Computed values

| compound | case | method | remark | deformation energy of the surface [eV] | deformation energy of the adsorbate [eV] | interaction energy of the deformed adsorbate and surface [eV] | nonlocal dispersion term of the adsorption energy [eV] | zero-point energy change on adsorption [eV] | highest harmonic wavenumber of the adsorbate [cm-1] |
|---|---|---|---|---|---|---|---|---|---|
| adsorbed N2 on CH3-terminated amorphous SiO2, with 4.1 CH3 per nm² bonded to surface Si | associative (non-dissociative) adsorption at 0.69 nm⁻² | r2SCAN+rVV10 | one small patch, and a learned potential made the glass | 0.00 | 0.00 | -0.18 | -0.12 | 0.01 | 2426 |